First-principles data

Q: What does LAK on r2SCAN geometries give for ZnSe (F-43m) with Na on 1.56% of the Zn sites (3.4×10²⁰ cm⁻³) (periodic array of neutral dopants, at the undoped r2SCAN lattice, no spin-orbit coupling) (remark: the same calculation in HSE06 missed its lab check)?
A: The computed change in E$_g$ with doping (host-like valence edge to host-like conduction edge) is -0.006 eV.

Q: What does G0W0@ωB97X-D3(BJ)//ωB97X-D3(BJ) give for gaseous BCl2(hfac) (name: dichloro(hexafluoroacetylacetonato)borane)?
A: The binding energy of occupied level 7, counted from the highest, with levels of like energy grouped is 14.9 eV, the binding energy of occupied level 8, counted from the highest, with levels of like energy grouped is 15.2 eV, the binding energy of occupied level 9, counted from the highest, with levels of like energy grouped is 16.0 eV, the binding energy of occupied level 10, counted from the highest, with levels of like energy grouped is 16.3 eV, the binding energy of occupied level 11, counted from the highest, with levels of like energy grouped is 16.3 eV and the binding energy of occupied level 12, counted from the highest, with levels of like energy grouped is 16.8 eV.

Q: What does r2SCAN+rVV10 give for a free-standing (100) film of 6 cation layers cut from polar orthorhombic (Pca21) HfO2 (polar axis c, 1×2 cell, bare, doped with 2 In for Hf and 1 O vacancy per 51 Å² cell, dopants in the second cation layer) (remark: this method missed its lab check; the doped film is only metastable with the dopants in the middle; includes a rearrangement of a face with the dopants in the middle)?
A: The ΔE$_{seg}$(In) relative to the middle of the film, < 0 if favorable is -0.167 eV per In.

Task: estimate the transition-state theory on r2SCAN+rVV10 result for a single Fe adatom at a square-microfacet (A-type) step on the Cu(111) surface (remark: this method missed its lab check on barriers).
Answer: k$_{hop}$,down per path (T = 25 °C) 1.0 s⁻¹, k$_{hop}$,down per path (T = 100 °C) 320 s⁻¹, k$_{hop}$,down per path (T = 250 °C) 220000 s⁻¹ and k$_{hop}$,down per path (T = 400 °C) 8.5e+06 s⁻¹

Q: What does HSE06 give for a nearest-neighbor N$_{\mathrm{O}}$–Va$_{\mathrm{Mg}}$ pair in periclase (MgO) (charge 0, spin 1/2, about Cs symmetry, nucleus: N with 1 O at 1.42 Å and 3 Mg at 2.10 to 2.21 Å, part of the defect and with the most spin) (remark: this charge is never the stable one)?
A: The isotropic part of the nitrogen-14 hyperfine tensor is 32.4 MHz, the nitrogen-14 anisotropic hyperfine parameter (A∥ − a)/2 is 35.4 MHz, the ¹⁴N quadrupole coupling constant e²qQ/h is -8.14 MHz, the η$_Q$ is 0.46, the local spin population from Voronoi analysis is 0.698 electrons and the net s-electron spin within the atom's projector augmented-wave sphere is 0.020 electrons.

Task: estimate the HSE06 result for a nearest-neighbor La$_{\mathrm{Zr}}$–Va$_{\mathrm{O}}$ pair in monoclinic ZrO$_2$ (charge 0, spin 1/2, on the O site with 3 Zr at a mean 2.09 Å, about C1 symmetry, nucleus: Zr with 6 O at 2.07 to 2.17 Å, 3.6 Å from the atom with the most spin) (remark: hardly checked against measurements for such a metal; much of the isotropic part may be the PAW potential's error; the isotropic part is numerically unsure by about 3 MHz; the orbital term is left out, and may be large; the isotropic part lacks core polarization).
Answer: ⁹¹Zr hyperfine interaction tensor eigenvalue closest to zero -67.5 MHz, ⁹¹Zr hyperfine interaction tensor eigenvalue of second-largest magnitude -75.4 MHz and A(⁹¹Zr) principal value (largest in magnitude) -110 MHz

Q: What does LAK on r2SCAN geometries give for an O atom (bonded to 3 In and 1 Zn; 3.51 Å from the defect) at an O vacancy (charge +2; the missing O was bonded to 2 In and 1 Zn; nearest metals Zn at 2.2 Å, In at 2.6 Å, In at 2.6 Å, Zn at 2.9 Å and In at 3.1 Å) in amorphous In-Ga-Zn-O (In:Ga:Zn = 3:1:2) (remark: such values missed their lab check; a learned potential made the glass)?
A: The nuclear quadrupole coupling constant C_Q of ¹⁷O is -1.56 MHz.

Task: estimate the ωB97M-V/SMD//B3LYP-D4 result for the breaking of the Si-Ge bond in a cluster model of SiGe, Si(GeH$_3$)(OH)$_2$-GeH$_3$, on reaction with OH⁻ in the aqueous phase (6 further explicit waters, etchant at 1 mol/L, associative path) (remark: this method missed its lab check; ωB97M-V's barriers for Ge and SiGe are far above those from measured etch rates).
Answer: gas-phase electronic component of the free-energy barrier at 25 °C 91.8 kJ mol⁻¹, continuum solvation contribution to ΔG‡ at 25 °C -22.0 kJ mol⁻¹, ZPE part of the Gibbs barrier (25 °C) -14.9 kJ mol⁻¹, thermal enthalpy correction to ΔG‡ (excluding ZPE) at 25 °C -0.9 kJ mol⁻¹ and entropy term (-TΔS) of the free energy barrier at 25 °C 3.4 kJ mol⁻¹

Q: What does DD-r2SCAN give for N$_{\mathrm{O}}$ in theta-Al$_2$O$_3$ in C2/m (on the O site with 3 Al neighbours at a mean 1.79 Å, net spin 1 μB at charge 0 and 0 μB at charge -1, in a metastable form at charge -1)?
A: The offset ΔQ of the potential energy curve minima for charge states 0 and -1 is 1.35 amu^½ Å and the peak atomic displacement for the 0/-1 charge-state pair is 0.14 Å.

Q: What does r2SCAN+rVV10 give for the reaction Zr-O-H* + Zr(NMe2)4 → Zr-O-Zr(NMe2)3* + HNMe2 (next cycle's ligand exchange; following O-H* + ZrCl4 → O-ZrCl3* + HCl and then O-ZrCl3* + H2O → O-ZrCl2(OH)* + HCl and then O-ZrCl2(OH)* + H2O → O-ZrCl(OH)2* + HCl and then O-ZrCl(OH)2* + H2O → O-Zr(OH)3* + HCl; the grafted Zr is bonded to one O and one OH of the surface) on α-cristobalite SiO$_2$(101) with a single-silanol density of 4.9 nm⁻² (1.63 nm² cell) (remark: so low a frequency is only rough)?
A: The lower bound on the magnitude of the TS imaginary frequency is 166 1/cm.

Task: estimate the r2SCAN on r2SCAN+rVV10 geometries result for a freestanding HfO$_2$ membrane with (111) faces and 5 cation layers, derived from the centrosymmetric Pbcn polymorph (indexed on a 4.9 × 5.7 × 5.2 Å cell, with 2 H2O taken up on each face per 48 Å² cell) (remark: the same calculation in r2SCAN+rVV10 missed its lab check; it may have no barrier to the lower form; only metastable).
Answer: γ$_{surf}$ (mean of both faces, relative to the crystal and free H2O at 0 K) 0.25 J/m2

Task: estimate the PBEsol on HSE06 geometries result for a nearest-neighbor Na$_{\mathrm{Zn}}$–S$_{\mathrm{O}}$ pair in zincite (ZnO) (charge 0, spin 1/2, about C3v symmetry, nucleus: Zn with 4 O at 1.96 to 1.98 Å, 4.58 Å from the atom with the most spin, mean of 6 alike) (remark: this charge is never the stable one; not a gapped ground state in this method; the isotropic part lacks core polarization).
Answer: isotropic hyperfine coupling constant of ⁶⁷Zn -2.01 MHz and ⁶⁷Zn dipolar hyperfine coupling T (A∥ = a$_{iso}$ + 2T) 0.29 MHz

Q: What does r2SCAN+rVV10 give for a shorted capacitor of polar (Pca21) Hf0.5Zr0.5O2 (001) between V(111) electrodes (8 cation planes thick, ordered alloy, bcc V strained to fit the film, abrupt single-domain model, polarization counted from cubic fluorite) (remark: not checked against measurements)?
A: The mean out-of-plane polar cation–anion displacement δ$_z$ in the bulk crystal is 0.29 Å.

Q: What does CCSD(T) with measured sublimation enthalpies and rev-vdW-DF2's formation energy of the solid give for the reaction 2 Ni(PF3)4(g) + 3 Al(CH3)3(g) → Ni2Al3(s) + 8 PF3(g) + 9/2 C2H6(g)?
A: The reaction enthalpy at 298 K is -1.62 eV.

Q: What does binary-encounter-Bethe (BEB) theory on G0W0 levels//ωB97X-D3(BJ) give for gaseous Zr(vinyl)Cl3 (name: trichloro(vinyl)zirconium) (remark: not checked against measurements)?
A: The total ionization cross section at an incident electron energy of 100 eV is 18.8 Å², the total ionization cross section at an incident electron energy of 200 eV is 14.5 Å², the total ionization cross section at an incident electron energy of 500 eV is 8.38 Å² and the total ionization cross section at an incident electron energy of 1000 eV is 5.04 Å².

Task: estimate the DD-PBE0 on HSE06 geometries result for a nearest-neighbor Hf$_{\mathrm{Ge}}$–N$_{\mathrm{O}}$ pair in quartz-type GeO$_2$ (charge +1, spin 1, about C1 symmetry).
Answer: total spin-up minus spin-down population of the Ge atoms 0.00 electrons, total spin-up minus spin-down population of the Hf atoms -0.02 electrons, total spin-up minus spin-down population of the N atoms 1.89 electrons and total spin-up minus spin-down population of the O atoms 0.13 electrons

Task: estimate the rev-vdW-DF2 result for an ordered monolayer of the phosphonic acid C6H7O3P (R-PO(OH)2 → RPO3H* + ½ H2, R = phenyl) on bare Re(0001) (4.36 molecules per nm², 2 per cell) (remark: this kind of calculation missed its lab check; such tilts were far too large).
Answer: average tail tilt angle from the surface normal 3.5 degrees

Q: What does PBEsol on rescaled r2SCAN geometries give for a free-standing 1.44 nm thick (110) film of RuSi in Pm-3m (7 atomic layers, 300 K, current along [1-10]) (remark: not checked against measurements)?
A: The ballistic conductance per width G/W at -0.2 eV relative to the Fermi level is 10.6 G₀/nm, the ballistic conductance per width G/W at -0.1 eV relative to the Fermi level is 9.59 G₀/nm, the ballistic conductance per width G/W at +0.1 eV relative to the Fermi level is 7.99 G₀/nm and the ballistic conductance per width G/W at +0.2 eV relative to the Fermi level is 7.58 G₀/nm.

Q: What does HSE06-D3(BJ)//r2SCAN+rVV10 give for the etch step Cl(g) → Cl (on its neighbour Si), with none of the surface's bonds parted (the first reaction of Cl• near the Ge-Si back bond of (*Si)2(*SiCl)GeCl) on Si0.5Ge0.5(100)-(2×1), with one Cl on each dimer atom (near the site: one Si atom starts bonded to Si at 2.35, Ge at 2.38, Ge at 2.40, Ge at 2.40 Å, 1.22 nm² cell) (remark: this method missed its lab check on barriers; another bond may react more easily; its electronic state is in doubt; one random arrangement of the alloy; semilocal DFT tends to lower or remove radicals' barriers; the etchant has already bound at the start; the saddle covers only part of the step; the saddle may be that of another motion)?
A: The activation barrier in the reverse direction is 0.28 eV.

Q: What does HSE06 give for Zn$_{\mathrm{Ti}}$ in anatase (TiO$_2$) (charge -1, spin 1/2, about C2v symmetry, nucleus: O with 3 Ti at 1.92 to 1.99 Å, 2.7 Å from the atom with the most spin, mean of 4 alike) (remark: this charge is never the stable one)?
A: The ¹⁷O hyperfine coupling (A$_{xx}$ + A$_{yy}$ + A$_{zz}$)/3 is -9.18 MHz, the anisotropic ¹⁷O hyperfine coupling constant b (A∥ = a + 2b) is -6.27 MHz, the C$_Q$(¹⁷O) is -1.20 MHz, the η$_Q$ is 0.72, the local spin population from Voronoi analysis is 0.035 electrons and the net s-electron spin within the atom's projector augmented-wave sphere is 0.001 electrons.

Q: What does HISS give for a nearest-neighbor In$_{\mathrm{Si}}$–S$_{\mathrm{Si}}$ pair in diamond cubic Si (net spin 0 μB at charge +1 and 1 μB at charge 0)?
A: The offset ΔQ of the potential energy curve minima for charge states +1 and 0 is 1.08 amu^½ Å and the peak atomic displacement for the +1/0 charge-state pair is 0.08 Å.

Task: estimate the HSE06 result for a near-interface V_As in a pseudomorphic Al$_{0.25}$Ga$_{0.75}$As/GaAs(001) heterostructure (2.1 Å into the Al0.25Ga0.75As from interface 1, at a site bonded to 1 Al + 3 Ga) (remark: one site in one model; a metastable level; not converged with the cell's size; this method missed its lab check).
Answer: ε(-1/-2) − E$_{VBM}$, Al$_{0.25}$Ga$_{0.75}$As 1.28 eV, (-1/-2) charge transition level below the CBM of Al$_{0.25}$Ga$_{0.75}$As 0.29 eV, ε(-2/-3) − E$_{VBM}$, GaAs 1.08 eV, (-2/-3) charge transition level below the CBM of GaAs 0.17 eV, ε(-2/-3) − E$_{VBM}$, Al$_{0.25}$Ga$_{0.75}$As 1.21 eV and (-2/-3) charge transition level below the CBM of Al$_{0.25}$Ga$_{0.75}$As 0.36 eV

Task: estimate the RPBE result for interfacial Cl in the Cu(111)/Al$_2$O$_3$(0001) coincidence interface (alpha polymorph of Al$_2$O$_3$, O-terminated) (one solute atom per 0.72 nm², matched at 13:4 surface cells, rotated by 13.9°, Al2O3 strained by -4.2% and -4.2%) (remark: the same calculation in r2SCAN missed its lab check; an idealized interface, with no sites tried inside the Al2O3; the host has moments that may be an artifact; the conductor would break within itself first; the fracture surfaces are metastable; the bare oxygen-rich face may have a lower form).
Answer: Rice-Wang ΔW$_{sep}$ per solute, solute retained on the cleaved Cu surface (< 0 embrittling) -3.04 eV

Q: What does r2SCAN+rVV10 give for a shorted capacitor of polar (Pca21) Hf0.5Zr0.5O2 (001) on Ti-ended TiN(111) and under Ir(111) (8 cation planes thick, ordered alloy, rock-salt TiN and fcc Ir strained to fit the film, abrupt single-domain model, polarization counted from cubic fluorite, polarized toward the top interface, at the interface that the polarization points away from) (remark: not checked against measurements; the top electrode is strained by up to 6.9%)?
A: The distance between the film's outermost cation plane and the first electrode plane is 2.82 Å, the intralayer buckling of the electrode's 1st layer is 0.13 Å, the area-normalized Bader charge of the adjacent half-electrode is 6.23 e/nm², the mean Bader charge q$_{Bader}$ of the film's outermost O is -1.40 e and the height of the film's outermost O atom relative to its last cation plane is 1.72 Å.

Task: estimate the HSE06//r2SCAN+rVV10 result for Ge(100)-(2×1), with one OH and one H on each dimer, and every OH on the same side of the row (remark: a thin slab's edges, which may be those of its other face).
Answer: absolute VBM position (vacuum level = 0) -5.27 eV and conduction band minimum relative to the vacuum level -3.58 eV

Q: What does PBEsol on rescaled r2SCAN geometries give for the Mn-H pair (Mn on Ir's site and interstitial H) in Ir in Fm-3m (108-site supercell, 4.30 Å apart, sharing 1 host neighbour, H beside 6 Ir) (remark: not checked against measurements)?
A: The binding energy E$_b$ (positive values indicate an attractive interaction) is 0.020 eV.

Q: What does r2SCAN give for an O atom (bonded to 3 Ga; 1.98 Å from the defect) at interstitial H (charge +1; as a hydroxyl; nearest metals Zn at 2.4 Å, Ga at 2.6 Å, In at 2.7 Å, Ga at 2.9 Å and Ga at 3.3 Å) in amorphous In-Ga-Zn-O (In:Ga:Zn = 1:4:1) (remark: not checked against measurements; a learned potential made the glass; without the cell's charged background, about 0.2 eV higher per unit of positive charge; with the core hole its sign may differ)?
A: The initial-state chemical shift of the O 1s binding energy from its mean in the defect-free film is 0.33 eV and the initial-state O 1s core-level shift (CLS) from the same atom's binding energy in the pristine structure is 0.34 eV.

Task: estimate the r2SCAN+rVV10 result for the etch step *AsH + HF(g) → F (on 1 In) + *AsH-H (HF splitting its H-F bond; once the site has reacted with 1 HF) on bare InAs(110) (1.57 nm² cell) (remark: the product is barely a minimum; charges from the smooth valence density).
Answer: sum of the Bader charges of the atoms from the gas phase (products adsorbed) -0.79 e

Task: estimate the harmonic transition-state theory on r2SCAN+rVV10//rev-vdW-DF2 result for the reaction NiCp(NO)* → Ni(cyclo[CCHCHCHCH])(NO)* + H* on Al/Ni-terminated NiAl(110) precovered with 6.4 CH3 per nm² (0.94 nm² cell) (remark: the same calculation in rev-vdW-DF2 missed its lab check on clean surfaces' barriers; the layer rearranges into a higher form than its reference, and a lower one may exist; may be too fast, as any rise to the separated fragments isn't counted).
Answer: log10 of the forward rate coefficient in s⁻¹ at 200 °C -8.3, log10 of the forward rate coefficient in s⁻¹ at 300 °C -4.6, log10 of the forward rate coefficient in s⁻¹ at 400 °C -1.9 and log10 of the unblocked reaction probability per gas-surface encounter at 300 °C (no blocking by the layer) -6.1

Q: What does ωB97M-V//r2SCAN+rVV10 give for the reaction Hf* + F* + C2H6(g) → Hf(C2H5)* + HF(g) at a top Hf atom (originally bonded to 6 F) on amorphous HfOF2 (1.39 nm² cell) (remark: not checked against measurements; a state may be metastable; one site of one small amorphous model)?
A: The ligand uptake energy (negative = exothermic) is 2.34 eV.

Task: estimate the HSE06 ΔSCF on r2SCAN+rVV10 geometries result for a C atom (bonded to 3 H and C; C-C 1.49 Å) of intact adsorbed acetylacetone (enol) on pristine (010) facet of β-phase Ga$_2$O$_3$ (coverage 0.73 per nm²) (remark: not checked against measurements; the surface is metastable, as it has a lower form; at best metastable, as a reacted form is lower; a bond of the surface opens).
Answer: shift in carbon 1s binding energy from that of carbon bonded to 3 H and one C and lying 1.50 Å from its heavy neighbour in gaseous acetylacetone (Hacac) -0.05 eV

Q: What does TASK give for the N_O defect near the interface of SiO$_2$ with the polar faces of GaN (5.8 Å into the amorphous SiO2 from interface 1, the Ga face, (0001), of GaN against SiO2, at a site bonded to 2 Si) (remark: one site in one model; shallow levels aren't counted)?
A: The energetically favoured charge state with E$_F$ at the top of the GaN valence band is 1 e and the thermodynamically stable charge state at E$_F$ = E$_{CBM}$ in GaN is -1 e.